Simulation summary

At the DFT-HSE06 level, monoclinic LiNCO in No. 6 shows an absorption edge at α = 10 μm⁻¹ of 6.161 eV, a power reflection coefficient at 589 nm of 8.484 %, a n(589 nm) of 1.822, a 589 nm extinction coefficient of 0.000, a n(193 nm) of 2.737 and a 193 nm extinction coefficient of 0.488.

According to DFT-PBEsol, Y5AgSe8 in I-4 (+2.25% shear strain between [001] and [100]) has an absorption edge at α = 10 μm⁻¹ of 1.988 eV, a power reflection coefficient at 589 nm of 39.62 %, a n(589 nm) of 4.297, a 589 nm extinction coefficient of 0.638, a n(193 nm) of 1.779 and a 193 nm extinction coefficient of 2.252.